Calculated properties

Calculations on boron interstitial at the Lomer edge dislocation in Si [#227] (Burgers vector 1/2⟨110⟩, line along ⟨110⟩, glide plane (001), core structure: 5/7 ring, one defect per 15.4 Å of line) with r²SCAN (remark: this method missed its lab check; the crystal between the cell's cores is strongly sheared) yield an Eb to the dislocation (Eb > 0 attractive), EF at midgap, q_core = -1, q_bulk = +1 of 1.78 eV, a defect–dislocation interaction energy at defect charge q = +1, with attraction counted as positive of 1.38 eV, a defect–dislocation interaction energy at defect charge q = 0, with attraction counted as positive of 1.95 eV and a defect–dislocation interaction energy at defect charge q = -1, with attraction counted as positive of 2.28 eV.